Calculated properties

| crystal | case | theory | remark | reaction energy of the ligand's uptake [eV] |
|---|---|---|---|---|
| F-covered monoclinic ZrO2(-111), 18.0 F atoms/nm² | reaction Zr(OiPr)3* + F* + iPrOH(g) → Zr(OiPr)4* + HF(g) at a top Zr atom (originally bonded to 6 F; already out on the surface, 6.4 Å from its lattice site), reconstructed surface, 1.33 nm² cell | HSE06-D3(BJ)//r2SCAN+rVV10 | not checked against measurements; includes a rearrangement of the surface; the surface has many rebuilt forms, and lower ones may exist; the surface is metastable, as it has a lower form | 0.21 |
| GaF3(01-12) with one added GaF3 unit | reaction Ga* + PMe3(g) → Ga(PMe3)* at the added Ga atom (originally bonded to 6 F), surface area of 2.01 nm² per cell | r2SCAN+rVV10 | not checked against measurements; a state may be metastable | -2.07 |
| α-AlF3(01-12), six-coordinated site | reaction AlH* + F* + SiH4(g) → AlH2* + SiH3F(g) at a top Al atom (originally bonded to 6 F), surface area of 1.92 nm² per cell | RPBE//r2SCAN+rVV10 | not checked against measurements | 0.87 |
| bare anatase TiO2(101) surface | reaction Ti* + Htfac(g) → Ti(tfac)* + H* (on O) (tfac = trifluoroacetylacetonate) at a top Ti atom (originally bonded to 5 O), surface area of 1.55 nm² per cell | ωB97M-V//r2SCAN+rVV10 | not checked against measurements | -1.55 |
| (001) facet of SnF4 | reaction SnI3* + F* + HI(g) → SnI4* + HF(g) at a top Sn atom (originally bonded to 6 F), surface area of 1.65 nm² per cell | rev-vdW-DF2//r2SCAN+rVV10 | not checked against measurements; a state may be metastable | -0.29 |
| pristine bixbyite Y2O3(111) surface | reaction Y(CH3COO)2* + CH3COOH(g) → Y(CH3COO)3* + H* (on O) at a top Y atom (originally bonded to 5 O), surface area of 1.94 nm² per cell | rev-vdW-DF2//r2SCAN+rVV10 | not checked against measurements; a state may be metastable | -2.45 |